First-principles data

| crystal | system | theory | remark | ¹⁷O QCC (C_Q) [MHz] |
|---|---|---|---|---|
| a-InGaZnO4 (cooling rate 270 K/ps) | O atom (bonded to 3 In; 3.79 Å from the defect) at an O vacancy holding one H (charge +1; as H on metal; the missing O was bonded to 2 In and 1 Ga; nearest metals Ga at 1.9 Å, In at 2.3 Å, In at 2.6 Å, Zn at 2.8 Å and In at 3.1 Å) | HSE06 on r²SCAN geometries | such values missed their lab check; a learned potential made the glass | 4.82 |